DFT results

According to B3LYP-D4/C-PCM, the second transition state in the aqueous oxidation of the In-P bond of In(OH)2(H2O)-PH2 (a cluster model of InP) by H2O2 with H3O⁺ (3 further explicit waters, etchant at 1 mol/L, its parts already together, multistep oxidation; at this point: In-O forms) has a distance between the central In and the leaving P of 2.564 Å, a magnitude of the imaginary wavenumber of 92 cm⁻¹, an indium–oxygen separation along the forming bond of 2.734 Å and a bond angle between the attacking and departing groups of 70 °.